Calculated properties

With HSE06, we obtain for BeHg₄SSe₄ (space group R3m) a mean electron mass of 0.04 electron masses.

Calculations on CdHgSe₃Zn (space group Cm) with r²SCAN+D3(BJ) yield a mean electron mass of 0.06 electron masses.